Calculated properties

| Crystal | Symmetry | Case | Functional | Remark | Result |
|---|---|---|---|---|---|
| Cu2HgSiS4 | Pmn21 | V substituting for Si, 1 in 4 | GW (G0W0@r2SCAN) | - | calculated widest gap near the Fermi level 0.711 eV; calculated gap between filled and empty levels 0.711 eV |
| palladium copper antimonide PdCu₄Sb | F-43m | Pt-for-Cu substitution (Pt_Cu), substituted fraction x = 1/16 | r2SCAN+rVV10 | doubtful: it includes the strain energy of another functional's geometry | substitution energy -0.2 eV |
| RbLiBr2 | P4/nmm | - | HISS | - | calculated smallest direct gap 5.905 eV; hole mass (harmonic mean over directions) 0.788 m_e |
| LaBiAl2O6 | R3 | Ti substituting for Bi, 1 in 4 | r²SCAN | doubtful: the run may have ended in a false, metastable or unconverged electronic or spin state | substitution energy -2.8 eV |
| W-Mo-Pd compound WMoPd₄ | P4/mmm | - | EAM (force field) | - | lowest optical phonon at the zone centre (negative if imaginary) 48.01 cm⁻¹ |
| cesium mercury gallium telluride CsHg₂GaTe₄ | I222 | - | HSE | - | calculated widest gap near the Fermi level 2.050 eV; calculated gap between filled and empty levels 2.050 eV |
| Mg2Ac4Ni2O11N | P4/mmm | middle pair | BEEF-vdW | doubtful: it includes the strain energy of another functional's geometry | interaction energy of the pair (negative for attraction) 0.075 eV |
| Ge₃C₂ | I-4m2 | neutral missing Ge atom (v_Ge) (site 1 of 4), 50-atom supercell | GGA-PBEsol | - | density of states within about 0.4 eV of the Fermi level 0.174 states/eV per atom |
| MgSc2MnO6 | R-3 | (11-20) surface, 7.9 Å film | r2SCAN+rVV10 | doubtful: it includes the strain energy of another functional's geometry | surface energy 1.6 J/m² |
| YSc2Ir3 | P4/mmm | - | PET-OMat-S (machine-learned potential) | - | bulk modulus 148 GPa |
| CuSn2GaO4 | C2/m | - | GGA-PBEsol | - | mean electron mass 0.55 electron masses |
| Ru-Fe-Rh-Ga compound RuFeRhGa | F-43m | Mn-for-Ru substitution (Mn_Ru), substituted fraction x = 1/8 | r²SCAN | - | density of states within about 0.4 eV of the Fermi level 0.427 states/eV per atom; spin polarisation near the Fermi level 28.43 %; net spin moment of the cell 37.67 μB; largest spin moment on one atom 3.660 μB |
| Na₃LiMn₂Br₄Cl₄ | Pm | - | GGA-PBEsol | doubtful | hole mass (harmonic mean over directions) 1.936 m_e |
| strontium molybdenum aluminum oxide Sr₂MoAlO₆ | Fm-3m | neutral Al-on-Mo antisite defect (Al_Mo), 40-atom cell, chemical potentials of the pure elements | r²SCAN | - | defect formation energy -3.0 eV |
| Ta-Mo compound TaMo₇ | P4/mmm | neutral missing Ta atom (v_Ta), 32-atom supercell | HSE | - | density of states within about 0.4 eV of the Fermi level 0.474 states/eV per atom |
| indium bismuth telluride InBiTe₂ | R-3m | (11-20) surface, 9.0 Å thick layer | r²SCAN | - | calculated band gap 0.4 eV |
| zinc tungsten sulfide ZnWS₄ | C2/c | - | BEEF-vdW | doubtful: it includes the strain energy of another functional's geometry | energy of formation -0.4 eV per atom |
| Mg-Sc-Ir compound MgSc₂Ir | Fm-3m | (110) surface, 9.4 Å thick layer | GGA-PBEsol | - | surface energy 1.3 J/m² |
| V-W-Sn compound V₅W₃Sn | Imm2 | - | PET-OMAD-S (machine-learned potential) | - | bulk modulus 197 GPa |
| SrZrPI | R3m | (11-20) surface, 4.0 Å thick layer | GGA-PBEsol | - | density of states within about 0.2 eV of the Fermi level 1.075 states/eV per atom |
| YAuO2 | R-3m | - | HISS | - | calculated band gap 3.9 eV |
| thallium copper nickel fluoride Tl₂CuNiF₆ | P4/mmm | - | GGA-PBEsol | not the ground state; doubtful | density of states within about 0.4 eV of the Fermi level 0.383 states/eV per atom; spin polarisation near the Fermi level -16.38 %; largest spin moment on one atom 1.583 μB |
| Sr₂Pd₄P₃Sb | P-4m2 | Sn-for-Sb substitution (Sn_Sb), substituted fraction x = 1/4 | HSE | - | substitution energy 0.1 eV |
| Pb₄CdSTe₄ | R-3m | (11-20) surface, 8.8 Å thick layer | r²SCAN | - | electron affinity 3.6 eV |